Simulation summary

formula  system  theory  remark  electron barrier (interface that the polarization points away from) [eV]  electron barrier (interface that the polarization points toward) [eV]  hole barrier (interface that the polarization points away from) [eV]  hole barrier (interface that the polarization points toward) [eV]
zero-bias MIM junction of FE Hf$_{0.5}$Zr$_{0.5}$O$_{2}$(111) (Pca2_1) with Ru(0001) on both sides  6 cation planes thick, ordered alloy, hcp Ru strained to fit the film, abrupt single-domain model, polarization counted from cubic fluorite, with 1 O added for each outermost cation at its top interface, polarized away from the top interface  TASK on r2SCAN+rVV10 geometries  the same calculation in HSE06 missed its lab check  3.16  2.43  2.10  2.83
shorted metal-insulator-metal capacitor with RhAl(110) electrodes and a wurtzite AlN(0001) dielectric  8-cation-layer film, RhAl electrodes (CsCl structure) strained to the film's lattice, monodomain, sharp interfaces  HSE06 band edges on the r2SCAN+rVV10 line-up  this method missed its lab check; the electrode is strained by up to 6.4%; sensitive to the k-mesh  3.21  3.07  2.45  2.60
short-circuited TiN(111)/AlN(0001)/TiN(111) capacitor with a wurtzite film and Ti-terminated electrodes  16 cation layers, mismatch taken up by straining the rock-salt TiN, abrupt interfaces, no domain walls  TASK on r2SCAN+rVV10 geometries  the same calculation in HSE06 missed its lab check; sensitive to spin  2.72  3.26  3.29  2.75
shorted metal-insulator-metal capacitor with MoSi$_{2}$(110) electrodes and a wurtzite AlN(0001) dielectric  8 cation planes thick, tetragonal MoSi2 strained to fit the film, abrupt single-domain model  PBEsol on r2SCAN+rVV10 geometries  the same calculation in HSE06 missed its lab check; an electrode reconstructed  2.31  2.26  1.91  1.96
MFM capacitor at V = 0 (film: Pca21 Hf$_{0.5}$Zr$_{0.5}$O$_{2}$ (001), both electrodes: TiN (111) with Ti termination)  8 cation planes thick, ordered alloy, rock-salt TiN strained to fit the film, abrupt single-domain model, polarization counted from cubic fluorite, with 1 O removed for each outermost cation at its top interface, polarized away from the top interface  PBEsol on r2SCAN+rVV10 geometries  the same calculation in HSE06 missed its lab check; the film became distorted at an interface  0.91  0.43  3.10  3.58
short-circuited metal-ferroelectric-metal capacitor of P4mm BaTiO$_{3}$(001) with RuO$_{2}$-terminated SrRuO$_{3}$(001) as the metal  17 cation planes thick, ending in BaO, cubic perovskite SrRuO3 strained to fit the film, abrupt single-domain model, with Ca in place of all the outermost cations at its top interface, polarized away from the top interface  LDA on r2SCAN+rVV10 geometries  the same calculation in HSE06 missed its lab check; sensitive to spin; a band edge is near the Fermi level in r2SCAN+rVV10, so carriers may spill into the film  0.75  0.04  1.00  1.72
parallel-plate capacitor of wurtzite-type AlN(0001) with both Nb(110) plates grounded  thickness 8 cation planes, bcc-Nb strained in plane to the ferroelectric, atomically sharp interfaces, monodomain  RPBE on r2SCAN+rVV10 geometries  the same calculation in HSE06 missed its lab check  1.87  2.35  2.49  2.00
zero-bias MIM junction of FE Hf$_{0.5}$Zr$_{0.5}$O$_{2}$(001) (Pca2_1) with W(110) on both sides  8 cation planes thick, ordered alloy, bcc W strained to fit the film, abrupt single-domain model, polarization counted from cubic fluorite, with W in place of all the outermost cations and 1 O added for each outermost cation at its top interface, polarized away from the top interface  PBEsol on r2SCAN+rVV10 geometries  the same calculation in HSE06 missed its lab check; the film became distorted at an interface  1.98  1.72  2.10  2.36
short-circuited Pt(001)/BaTiO$_{3}$(001)/Pt(001) capacitor with a tetragonal P4mm film  17 cation planes thick, ending in BaO, fcc Pt strained to fit the film, abrupt single-domain model  PBEsol with a finer k-mesh on r2SCAN+rVV10 geometries  the same calculation in HSE06 missed its lab check  0.47  0.91  1.37  0.92
a shorted capacitor of tetragonal (P4mm) PbTiO3 (001) between RuO2-ended SrRuO3(001) electrodes  17 cation planes thick, ending in PbO, cubic perovskite SrRuO3 strained to fit the film, abrupt single-domain model, with Ba in place of all the outermost cations at its top interface, polarized toward the top interface  RPBE on r2SCAN+rVV10 geometries  the same calculation in HSE06 missed its lab check; carriers spilled into the film in r2SCAN+rVV10, so barriers and fields reflect a pinned band edge, not the interface  0.93  -0.28  0.74  1.95
zero-bias MIM junction of FE ZrO$_{2}$(001) (Pca2_1) with Cu(111) on both sides  single-domain slab with 8 cation planes, fcc copper strained to fit it, atomically abrupt interfaces, polarization measured from the cubic fluorite structure  RPBE on r2SCAN+rVV10 geometries  the same calculation in HSE06 missed its lab check  1.74  2.04  2.20  1.91
a shorted capacitor of polar (Pca21) HfO2 (001) between IrAl(110) electrodes  8 cation planes thick, CsCl-type IrAl strained to fit the film, abrupt single-domain model, polarization counted from cubic fluorite  LDA on r2SCAN+rVV10 geometries  the same calculation in HSE06 missed its lab check; sensitive to the k-mesh  2.11  2.11  2.20  2.20
short-circuited Co/wz-GaN/Co heterostructure with all layers (0001)-oriented  8 cation planes thick, hcp Co strained to fit the film, abrupt single-domain model  RPBE on r2SCAN+rVV10 geometries  the same calculation in HSE06 missed its lab check; an electrode reconstructed; in GaN, electron barriers came out too high and hole barriers too low  0.60  1.07  1.40  0.93
a shorted capacitor of polar (Pca21) Hf0.5Zr0.5O2 (001) between Pd(111) electrodes  8 cation planes thick, ordered alloy, fcc Pd strained to fit the film, abrupt single-domain model, polarization counted from cubic fluorite  PBEsol with a finer k-mesh on r2SCAN+rVV10 geometries  the same calculation in HSE06 missed its lab check; the electrode is strained by up to 5.4%  2.18  2.49  1.86  1.55
a shorted capacitor of polar (Pca21) Hf0.5Zr0.5O2 (001) between Pt(111) electrodes  8 cation planes thick, ordered alloy, fcc Pt strained to fit the film, abrupt single-domain model, polarization counted from cubic fluorite  PBEsol on r2SCAN+rVV10 geometries  the same calculation in HSE06 missed its lab check; the electrode is strained by up to 5.7%; an electrode reconstructed  2.45  2.57  1.57  1.45
short-circuited Ag(001)/KNbO$_{3}$(001)/Ag(001) capacitor with a tetragonal P4mm film  17 cation planes thick, ending in KO, fcc Ag strained to fit the film, abrupt single-domain model  LDA on r2SCAN+rVV10 geometries  the same calculation in HSE06 missed its lab check; sensitive to the k-mesh; carriers spilled into the film in r2SCAN+rVV10, so barriers and fields reflect a pinned band edge, not the interface  1.57  0.93  -0.06  0.59